Simulation summary

| Compound | Symmetry | Theory | Result |
|---|---|---|---|
| NaLi2AgI4 | #39 | DFT-HSE06 | E − E(I-42m ordering) -1.052 meV/atom |
| TiPt2Al4 | #166 | rSCAN | computed band-gap energy 0.00 eV |